Computed values

PdCd3 [Pm-3m], -1.5% uniaxial strain along [001] by PET-OMAD-S (machine-learned potential) => V/N 18 A^3/atom
Ca2TiSnO6 [P4/mmm] by PET-OMAD-S (machine-learned potential) => V/N 12 A^3/atom
ordered W<sub>0.5</sub>Mo<sub>0.5</sub>S<sub>2</sub> [P-6m2] by PBE+D3(BJ) => ρ<sub>calc</sub> 6.512 g/cc, mean distance to the closest neighbouring atom 2.403 Å, a 3.151 Å, lattice parameter c 12.10 Å, ⟨d<sub>NN</sub>⟩ (S site, 3-fold coordination) 2.403 Å
Ag<sub>2</sub>InSb [P4/mmm] by DFT (r2SCAN) (remark: doubtful: it includes the strain energy of another functional's geometry) => E<sub>form</sub> 0.1 eV per atom
half-Heusler MgCuBi, (110) in-plane biaxial strain of +2.25% by PET-OMAD-S (machine-learned potential) => min. optical phonon freq. at Γ (imag. as negative) 123.7 1/cm
AsNbO<sub>4</sub> [Cmmm] by PET-OMat-S (machine-learned potential) => bulk elastic modulus 145 GPa
VNbSiN [R3m], at 3 GPa by WC => average DOS within approximately ±0.2 eV of the Fermi level 0.950 states/eV per atom, average electron speed at the Fermi level 2.978 10⁵ m/s
ordered MgBr<sub>0.5</sub>Cl<sub>1.5</sub> [Pm] by PBE+D3(BJ) => V/N 23 A^3/atom
SnTi<sub>2</sub>O<sub>6</sub> [C2], (001) in-plane biaxial strain of +1.5% by PET-MAD-S 1.6 (machine-learned potential) => V/N 19 A^3/atom
L12 AuTi<sub>3</sub> by DFT (PBEsol) => average DOS within approximately ±0.2 eV of the Fermi level 1.568 states/eV per atom, Hill-averaged shear modulus G<sub>H</sub> 27.25 GPa, VRH Young's modulus 77.02 GPa, elastic stiffness c11 180.8 GPa, elastic stiffness c12 131.3 GPa, elastic stiffness c44 29.05 GPa
zinc-blende CdO, (001) in-plane biaxial strain of -1.5% by DFT-LDA => min. optical phonon freq. at Γ (imag. as negative) 348.6 1/cm
YGa<sub>2</sub>N<sub>3</sub> [P3m1] by DFT (PBE) => ρ<sub>calc</sub> 5.391 g/cc, mean distance to the closest neighbouring atom 2.027 Å, a 3.395 Å, lattice parameter c 16.68 Å, ⟨d<sub>NN</sub>⟩ (Y site, 4-fold coordination) 2.201 Å
ZrVSi<sub>2</sub> [R-3m] by DFT (PBE) (remark: without LO-TO splitting) => maximum zone-center phonon frequency (no LO-TO splitting) 388 1/cm
ordered Sc<sub>0.8</sub>In<sub>0.2</sub>N [Immm], ε_[001] = +2.4%, uniaxial by DFT-LDA => electron effective mass 0.28 m₀
Zr<sub>2</sub>NbN<sub>3</sub> [Immm], (001) in-plane biaxial strain of -1.2% by DFT (PBE) => average DOS within approximately ±0.2 eV of the Fermi level 0.347 states/eV per atom, strain energy E<sub>s</sub> 5.208 meV/atom, mean in-plane stress (negative in compression) -6.033 GPa
ordered W<sub>0.5</sub>Mo<sub>0.5</sub>Si<sub>2</sub> [Cmmm], (100) in-plane biaxial strain of +3% by DFT-LDA => V/N 14 A^3/atom
ordered W<sub>0.5</sub>Mo<sub>0.5</sub>Te<sub>2</sub> [P-6m2], (0001) in-plane biaxial strain of -0.8% by HSE06@PBE => calculated band-gap energy 1.1 eV
ZrN [P6<sub>3</sub>/mmc], ε_[11-20] = -0.75%, uniaxial by DFT-LDA (remark: doubtful) => average electron speed at the Fermi level 4.804 10⁵ m/s
TiZrO4 [P-4m2] by DFT (PBEsol) => min. optical phonon freq. at Γ (imag. as negative) -144.9 1/cm, mean clamped-ion dielectric constant 6.962, n<sub>avg</sub> (long-wavelength limit, mean over directions) 2.639, refractive index difference n<sub>e</sub> − n<sub>o</sub> -0.318 [observed: TiZrO4 (Pbcn): refractive index 2.2 (film, at 500 nm)]
MgO<sub>2</sub> [Fm-3m] by RPBE => V/N 11 A^3/atom
YCr2B6 [Immm] by DFT-LDA (remark: doubtful: it includes the strain energy of another functional's geometry) => E<sub>form</sub> -0.6 eV per atom
ordered InSe<sub>0.5</sub>S<sub>0.5</sub>, two-dimensional structure, strained +1.5% along both in-plane axes by PBE+D4 (remark: doubtful) => EA 4.5 eV
LuMn<sub>4</sub>Al<sub>8</sub> [I4/mmm], at a pressure of 8 GPa by DFT (r2SCAN) => average DOS within approximately ±0.4 eV of the Fermi level 0.508 states/eV per atom
SrCePdO<sub>4</sub> [I4mm] by DFT (PBE) => ρ<sub>calc</sub> 6.447 g/cc, mean distance to the closest neighbouring atom 2.103 Å, a 3.849 Å, lattice parameter c 13.85 Å, ⟨d<sub>NN</sub>⟩ (Pd site, 5-fold coordination) 2.097 Å